DFT results

PET-OMat-S (machine-learned potential) run on Mg4ZnSe5 (I-4m2) finished: B0 = 46 GPa
DFT-PBEsol run on ScCuIn (P31m), neutral In-on-Sc antisite, 27-atom cell finished: density of states within about 0.4 eV of the Fermi energy = 0.458 states/eV per atom
hybrid DFT (HSE06) run on tetragonal SnSc₆MgN₈ (P-42m) finished: cell length a = 4.873 Å, unit cell dimension c = 9.661 Å
PET-OMAD-S (machine-learned potential) run on (001)-oriented tetragonal NbTiSc₂Ge₂ surface (P-4m2), 22.0 Å film finished: surface energy = 0.93 J m⁻²
DFT-PBEsol run on (100)-oriented orthorhombic AlFe₂LaO₆ surface (Imm2), 5.6 Å film (remark: doubtful) finished: work function = 4.99 eV
DFT (r2SCAN) run on Zr2NiSi3 (Fmmm), neutral Si vacancy (site 2 of 2), 24-atom cell, from the pure elements finished: formation energy = 1.95 eV
hybrid DFT (HSE06) run on Co2V2O7 (C2/m), (110) surface, 9.8 Å film finished: maximum local spin moment = 2.718 μ_B
PBEsol+D3(BJ) run on triclinic In₇As₂Sb₅ (P1), selenium on the arsenic site (site 2 of 2), 1 in 4 (remark: doubtful: it includes the strain energy of another functional's geometry) finished: substitution energy = -0.18 eV
hybrid DFT (HSE06) run on CoCNO2H5Cl2 (C2/c), neutral Cl vacancy, 48-atom cell, from the pure elements (remark: doubtful: it includes the strain energy of another functional's geometry) finished: formation energy = 3.41 eV
rVV10 run on monoclinic SnSe₅ (C2/m), sheet, 4 layers finished: calculated band-gap energy = 0.25 eV
mBJ run on monoclinic Zn₄HgTe₅ (Cm) finished: calculated widest band gap in the vicinity of the Fermi level = 1.463 eV, calculated HOMO-LUMO energy gap ΔEHL = 1.463 eV
DFT (r2SCAN) run on tetragonal BiSr₄Te₂Br (I4/mmm), neutral antisite bromine on the bismuth sublattice, 32-atom cell finished: average displacement of first-nearest-neighbor atoms away from the defect site = 0.106 Å, largest atomic shift in the host crystal = 0.146 Å
MACE-MPA-0+D3(BJ) (machine-learned potential) run on orthorhombic Pd₃Na₂O₄ (Immm), neutral sodium-site vacancy, 36-atom cell, from the pure elements finished: formation energy = 2.50 eV
HISS run on tetragonal AlGa₄Rh (I4/mcm) finished: B0 = 107 GPa
rVV10 run on monoclinic AsS₂ (C2), sheet, 3 layers finished: valence band maximum below the vacuum level = 5.60 eV
DFT (r2SCAN) run on tetragonal InPd₂Ti₂ (P4/mbm) finished: cell length a = 7.328 Å, unit cell dimension c = 3.156 Å, D_calc = 8.297 g cm⁻³, average nearest-neighbor distance ⟨dNN⟩ = 2.678 Å, shortest interatomic distance = 2.629 Å